{"compound": "platinous sulfide", "space_group": "P4₂/mmc, tetragonal", "system": "boron substitutional on platinum, 1 in 16", "method": "mBEEF", "remark": "doubtful: it includes the strain energy of another functional's geometry", "ΔE_sub [eV]": 3.21}
{"compound": "Mg₃S₂Se", "space_group": "Immm, orthorhombic", "system": "(010) slab, 7.9 Å film", "method": "r²SCAN+D4", "valence band maximum below the vacuum level [eV]": 5.23}